Simulation summary

1. amorphous MoO3 with 4.1 OH/nm² (model of the native oxide on Mo), reaction [C4H9O3P]H* + Ru(EtCp)2 → [C4H9O3P]Ru(EtCp)* + EtCpH (Ru(EtCp)2 = bis(ethylcyclopentadienyl)ruthenium) at a full inhibitor layer of butylphosphonic acid (bound by BuPO3H2 + OH* → PC4H10O3* + H2O; 3.4 per nm²), less one molecule per cell,, 1.46 nm² surface unit cell, gas-phase pressure of 10 Pa: transition-state theory on rev-vdW-DF2//r²SCAN+rVV10 (remark: not checked against measurements; may be too low, as electrons probably enter the slab's coarsely sampled conduction band; one patch of a glass that a learned potential made; the reference layer relaxed to a lower form; with estimated vibrations) activation energy from the local Arrhenius slope for gaseous product desorption at 250 °C 1.54 eV, log10 k in s⁻¹ for the product desorption step at 250 °C 3.8
2. Ru(0001) with a (2×2) overlayer of 0.25 ML O in hcp hollow sites, tetrakis(dimethylamido)hafnium adsorbed on a full inhibitor layer of aniline (bound by aniline → C6H6N* + ½ H2; 4.0 per nm²), less one molecule per cell,, supercell area of 1.76 nm²: optB88-vdW//r²SCAN+rVV10 (remark: not checked against measurements) molecular ΔE_ads (negative for binding) -1.33 eV